Computed values

perovskite NaTaO3, (110) film at +2% biaxial strain, space group Pna21, pseudocubic axes a ≤ b by PBEsol on r2SCAN+rVV10 geometries (remark: this method missed its lab check) -> optical relative permittivity parallel to a 5.28, b-axis optical permittivity 5.28, ε^∞_cc 5.23
Mo (space group Im$\bar{3}$m, cubic), Cu_Mo-C_i pair, 108-site supercell by RPBE on rescaled r2SCAN geometries (remark: not checked against measurements; the interaction reaches far, so further shells and periodic images may matter) -> binding energy of the lowest-energy configuration found (positive = attractive) 0.629 eV
hydroxylated wurtzite ZnO(0001) (5.6 bridging OH/nm²), surface O atom (bonded to H and Zn; accepting an H bond from O; 0.7 Å above the adsorbate-free surface's top heavy atom) beside reacted H2O2 (split into HO2 (on Zn) and H (on O)), coverage 0.92 per nm² by HSE06 ΔSCF on r2SCAN+rVV10 geometries (remark: the slab has an unscreened polarization field; the slab's own field lowers the top's lines by roughly 0.2 eV against the substrate's; other products may be lower) -> O 1s binding energy (referenced to the vacuum level of the adsorbate-free surface, calibrated to one measured line) 534.12 eV, ΔE$_B$(O 1s) relative to the substrate line 1.01 eV
α-quartz SiO2 (space group P3221), C on Si's site next to a vacancy of O, net spin 0 μB at charge +2 and 1 μB at charge +1, in a metastable form at charge +2 by HISS (remark: one charge is never the lowest (negative U); this method missed its lab check) -> E(+2/+1) - E$_{VBM}$ 3.80 eV, E$_{CBM}$ - E(+2/+1) 5.17 eV
the reaction AlCl* + H* → Al* + HCl* on Al/Cu-terminated θ-CuAl2(101) by harmonic transition-state theory on RPBE//rev-vdW-DF2 -> log10 of the forward rate constant in site⁻¹ s⁻¹ at 200 °C and unit coverages -5.1, log10 of the forward rate constant in site⁻¹ s⁻¹ at 300 °C and unit coverages -1.9, log10 of the forward rate constant in site⁻¹ s⁻¹ at 400 °C and unit coverages 0.4, log10 of the backward rate constant in site⁻¹ s⁻¹ at 300 °C and unit coverages 11.2
ordered Hf$_{0.5}$Zr$_{0.5}$O$_2$ (space group Pc, monoclinic), complex formed by a Ta-on-Hf substitution and a Sc-on-Hf substitution, polar orthorhombic phase, Hf and Zr in alternate (001) planes, charge +1, spin 1/2, about C1 symmetry, nucleus: O with 1 Sc at 2.16 Å, 1 Hf at 2.25 Å and 1 Zr at 2.27 Å, with the most spin by HSE06 -> oxygen-17 hyperfine interaction tensor eigenvalue closest to zero 74.2 MHz, ¹⁷O HFC principal value A$_{ii}$ (second largest in magnitude) 75.5 MHz, ¹⁷O HFC principal value A$_{ii}$ (greatest in magnitude) -288 MHz, core-polarization contribution to the ¹⁷O isotropic hyperfine coupling constant 103 MHz
ring opening of adsorbed cyclo[C(CH$_3$)N(CH$_3$)SiHN(CH$_3$)] to SiHN(C(CH$_3$)(NCH$_3$))(CH$_3$)* on Ni(111) by optB88-vdW//rev-vdW-DF2 (remark: not checked against measurements) -> energy change of the surface reaction, each species adsorbed on its own -0.42 eV
hydroxylated monoclinic ZrO2(-111), with 2.3 terminal OH, 2.3 bridging OH and 2.3 H2O per nm², C atom (in C2H6In; bonded to 3 H and In; one of 2 alike) of the adsorbed product of the step O-H* + InMe3 → O-InMe2* + CH4, coverage 0.75 per nm² by r2SCAN on r2SCAN+rVV10 geometries (remark: the product may have lower forms) -> Bader effective charge of carbon in the ground state -0.34 e, atoms-in-molecules (AIM) charge on C with the core vacancy present and its charge counted -1.18 e, Bader electrons gained by the adsorbate upon core-hole creation (overestimates the charge transfer) 0.13, CLS_max − CLS_min for C 1s over like atoms (initial state) 0.15 eV
the gas-phase dissociative ionization e⁻ + SnCl2(PMe3) → SnCl(PMe3) + Cl⁺ + 2 e⁻ by CCSD(T)//ωB97X-D3(BJ) (remark: not checked against measurements) -> thermochemical threshold E$_{th}$(0 K) 16.89 eV
Si(100)-(2×1), with one Cl on each dimer atom, surface Cl atom (bonded to Hf of the adsorbate; 2.5 Å above the adsorbate-free surface's top heavy atom) beside reacted Hf(MeCp)2Me(OMe) (split into C13H17ClHfO (with Cl from the slab, with no bond to the surface) and CH3 (on Si)), coverage 0.42 per nm² by r2SCAN ΔSCF on r2SCAN+rVV10 geometries (remark: its lab check passed, but had no case like this; other products may be lower) -> Cl 2p3/2 binding energy (referenced to the vacuum level of the adsorbate-free surface, calibrated to one measured line) 203.15 eV
first intermediate in the aqueous oxidation of the Si-Si bond of Si(OH)3-SiH2PH2 (a cluster model of phosphorus-doped silicon) by peracetic acid, 3 further explicit waters, etchant at 1 mol/L, multistep oxidation; at this point: adduct by B3LYP-D4/C-PCM -> Si–Si_LG distance (LG: leaving group) 2.370 Å
4H-SiC (space group P6$_3$mc, hexagonal), complex formed by a missing Si atom and a S-on-Si substitution, in the lowest form on its migration path by HSE06 (remark: a rival form or path lies close; not checked against measurements) -> relaxation volume ΔV$_{rel}$ of the +1 charge state, Fermi energy at the valence band edge -9.4 Å3, relaxation volume ΔV$_{rel}$ of the +1 charge state, Fermi energy at the conduction band edge -9.0 Å3
cubic InP (space group F$\bar{4}$3m, cubic), O in an interstitial position, charge 0, C1 but nearly Cs symmetry, local vibrational mode: the 3rd highest of 5 found about its light atoms, mostly of atoms other than the defect's O by r²SCAN (remark: the defect has a further local mode, which wasn't calculated; may lie within the host's longitudinal optical band) -> harm. freq. 357 cm-1, vibrational wavenumber in the harmonic approximation using a cell with 64 sites and a single k point 361 cm-1
bare (110)-oriented tantalum surface, ordered monolayer of the phosphonic acid C12H11O3P (R-PO(OH)2 → RPO3H* + ½ H2, R = biphenyl-4-yl), 4.35 molecules per nm², 2 per cell by r2SCAN+rVV10 on rev-vdW-DF2 geometries (remark: this kind of calculation missed its lab check; such changes were mostly too negative) -> work function change upon coating -2.74 eV
AlN(0001), with three F for every four top Al atoms, C atom (bonded to 3 H and Ga, and to Al of the surface; C-Ga 2.10 Å, C-surface Al 2.08 Å) of intact adsorbed GaMe3, coverage 1.00 per nm² by r2SCAN ΔSCF on r2SCAN+rVV10 geometries (remark: its lab check passed, but had no case like this; the slab has an unscreened polarization field; the slab's own field lowers the top's lines by roughly 0.55 eV against the substrate's; at best metastable, as a reacted form is lower; a bond of the surface opens) -> C 1s binding energy (referenced to the vacuum level of the adsorbate-free surface, calibrated to one measured line) 289.78 eV
HfO$_2$ (space group Pca2$_1$, orthorhombic), complex formed by a Si-on-Hf substitution and a C-on-O substitution, charge +1, spin 1/2, on the O site with 4 Hf at a mean 2.18 Å, about C1 symmetry, nucleus: Si with 3 O at 1.66 to 1.68 Å and 1 C at 1.85 Å, part of the defect, 1.85 Å from the atom with the most spin by HSE06 (remark: the electron may be partly the host's own; the isotropic part lacks core polarization) -> smallest-magnitude principal value of the ²⁹Si hyperfine tensor 30.7 MHz, ²⁹Si hyperfine parameter A$_2$ (principal values ordered by magnitude) 38.7 MHz, largest-magnitude principal component of A(²⁹Si) 40.0 MHz
the aqueous cleavage of the Si-Si bond of SiHF-Si on an edge of a ten-atom cage cut from silicon and capped with H, as on a (100) face (a cluster model of silicon) by HF2⁻ with NH4⁺, 3 further explicit waters, etchant at 1 mol/L, its parts already together, associative path by ωB97M-V/C-PCM//B3LYP-D4 (remark: this method missed its lab check; the change with temperature is unreliable) -> log10 of the pseudo-first-order Eyring rate constant per bond in s⁻¹ at 80 °C and 1 mol/L preassociated etchant 1.7
gaseous Sb(NCO)3⁻, doublet, anion of: tris(isocyanato)antimony by ωB97X-D3(BJ) -> zero-point energy correction 1.042 eV
amorphous In-Ga-Zn oxide (In:Ga:Zn = 1:1:2), O atom (bonded to 2 In and 2 Zn at 2.06 to 2.33 Å), defect-free, quenched sample 7 by LAK on r2SCAN geometries (remark: such values missed their lab check; a learned potential made the glass) -> ¹⁷O C_Q -2.00 MHz
regular Si-Si bond site near the interface in model 3 of the SiO$_2$/Si(001) stack, 1.6 Å into the Si from interface 1, total charge 0, reaction: Si-Si + H2S → Si-SH + H-Si by r²SCAN (remark: one path at one site in one model; an end point may not be fully relaxed; more than one step, with one saddle converged; not checked against measurements) -> apparent reaction barrier measured from the isolated neutral site and gaseous H$_2$S 2.80 eV
the reaction H2* → 2 H* on Al-terminated Al3Ta(110) precovered with 17.2 Al per nm², 1.4 nm² cell by rev-vdW-DF2 (remark: this method missed its lab check on clean surfaces' barriers) -> reverse barrier height, E$_b$,rev, from products at infinite separation on the surface 1.07 eV, E$_a$,app (from the gas-phase reactant) 1.10 eV, coverage-induced shift of the transition-state energy from its clean-surface value, both relative to the gas phase 0.16 eV
regular C-C bond with added H and OH near the interface of SiO2 on the polar faces of 4H-SiC (model 4), 1.1 Å into the 4H-SiC from interface 1, the Si face, (0001), of 4H-SiC against SiO2 by r²SCAN (remark: one site in one model; the defect moves or rebonds away from this site; a lower structure may be missing; its depth differs with its charge; not checked against measurements) -> binding energy (positive if bound) relative to a free H atom and a free OH radical (charge +1 before and after) 5.14 eV
H diffusion in bulk hcp Ti by r²SCAN (remark: this method missed its lab check) -> Q (formation + migration) 0.55 eV
cubic ZnSe, Pb-on-Zn substitution, net spin 0 μB at charge +2 and 1 μB at charge +1 by r²SCAN (remark: such values missed their lab check) -> emission FWHM at 0 K for electron capture in charge state +2 0.21 eV